Calculated properties

Calculations on Al2GaInSb4 (space group Amm2) with DD-RSH-CAM yield a calculated largest spacing between adjacent energy levels near the Fermi level of 1.051 eV and a calculated electronic gap between occupied and empty levels of 1.051 eV.
Calculations on InAl3P2Sb2 (space group R3m) with vdW-DF2 (remark: doubtful: it includes the strain energy of another functional's geometry) yield a formation energy per atom of -0.38 eV atom⁻¹.
With DD-r2SCANH, we obtain for ordered Ba0.25Sr0.75O2 (space group Immm) a calculated VBM–CBM gap of 6.03 eV.
Calculations on Pt2CoNi4Al7 (space group Pm) with GGA-PBEsol yield a volume per atom of 12.4 A^3/atom.
Calculations on the (11-20) surface of Au2Cu2Sn3Bi (space group P3m1) (6.4 Å film) with HSE (remark: doubtful: it includes the strain energy of another functional's geometry) yield a γ_surf of 0.69 J/m^2.
With r²SCAN, we obtain for the (100) face of ordered Ba0.75Sr0.25 (space group C2/m) (12.2 Å thick) a work function Φ of 2.29 eV.
With BEEF-vdW, we obtain for H_i[0] in ordered Hf0.5Zr1.5N (space group Cmmm) (periodic cell with 24 atoms) a DOS within ~0.4 eV of EF of 0.440 states/eV per atom.
Calculations on ordered CdSe0.2Te0.8 (space group I-4m2) with MACE-MPA-0 (machine-learned potential) yield a Voigt–Reuss–Hill shear modulus of 11.95 GPa, a Young's modulus (Voigt–Reuss–Hill average) of 32.10 GPa, a C11 of 54.13 GPa, a C12 of 17.91 GPa, a C13 of 29.50 GPa and a C33 of 43.95 GPa.
Calculations on Li2CdSiSe4 (space group I-42m) with PET-OMAD-S (machine-learned potential) yield a volume per atom of 23.4 A^3/atom.
With HSE, we obtain for Au_Cr (4-fold site) in Cr23C6 (space group Fm-3m) (substituted fraction x = 1/23) a DOS within ~0.4 eV of EF of 0.525 states/eV per atom.
With r²SCAN, we obtain for La_Ba in barium hexafluoroiridate(IV) (BaIrF6) (space group R-3m) (substituted fraction x = 1/8) (remark: doubtful: the run may have ended in a false, metastable or unconverged electronic or spin state) a substitution energy E_sub of -2.66 eV.
With N12-SX, we obtain for the (010) face of AlInTe3 (space group Cc) (19.3 Å thick) a calculated minimum direct energy gap of 1.882 eV.